Computed values

## In₂Ga₃Al₃N₈ (#6), -0.5% biaxial strain in the (001) plane
DFT-PBEsol results
lattice parameter along the a axis: 5.572 Å
lattice constant b: 3.218 Å
c-axis lattice parameter: 10.63 Å
ρ_calc: 5.505 g cm⁻³
mean NN distance: 1.932 Å
min. N–1NN distance: 1.865 Å

## Sr2Cu3InO7 (Pmmm), +1% uniaxial strain along [001]
DFT-PBE results
density of states within about 0.4 eV of the Fermi energy: 0.258 states/eV per atom
total energy per atom referenced to zero strain: 0.497 meV/atom
tension-positive uniaxial stress: 1.303 GPa